Calculated properties

Task: estimate the LDA result for the (110) surface of γ-AlTi (space group P4/mmm, #123) (film thickness 6.0 Å).
Answer: E_vac − E_F 4.11 eV

Task: estimate the PBE result for the (11-20) surface of Hg2SSe (space group P3m1) (6.5 Å film).
Answer: average nearest-neighbour interatomic distance 2.557 Å, vertical distance between the film's topmost and bottommost nuclei 4.737 Å and smallest interatomic separation 2.484 Å

Q: What does PET-MAD-S 1.6 (machine-learned potential) give for the (110) surface of Mg2CaLi (space group P4/mmm, #123) (film thickness 5.1 Å)?
A: The surface energy per unit area is 0.52 J/m².

Q: What does r2SCAN+D3(BJ) give for an ultrathin sheet of BiBr3 (space group C2/m, #12) (thickness 1 layer)?
A: The E_form is -0.98 eV per atom.

Q: What does HSE06@PBE give for the (010) surface of Ag2S (space group Cmcm, #63) (film thickness 10.4 Å)?
A: The E_vac − E_CBM is 4.21 eV.
As measured, Ag2S (P21/c) has an electron affinity of 3.66 eV.

Q: What does PBE give for the (0001) surface of hcp Cu (space group P63/mmc, #194) (film thickness 14.9 Å)?
A: The surface energy per unit area is 1.24 J/m².
In the lab, Cu (Fm-3m) shows a mean surface energy of 1.78 J/m².

Q: What does LDA give for Ca3AsBr3 (space group Pm-3m)?
A: The bulk modulus B_0 is 43 GPa.

Task: estimate the r²SCAN result for copper replacing lithium in FeLiP (space group P4/nmm, #129) (Cu doping level: 25%).
Answer: mean density of states in a window of roughly ±0.4 eV centred on E_F 0.531 states/eV per atom